Boltzmann equation in r2SCAN+rVV10, with Hg's mass set to 112.4 gives Hg2CdS3 in Cc (temperature: 300, mass of: Hg, mass: 112.4) a mean width of the phonons, as a share of their frequency, at 300 K by the Boltzmann equation in r2SCAN, with one element's mass changed of 9.34 %.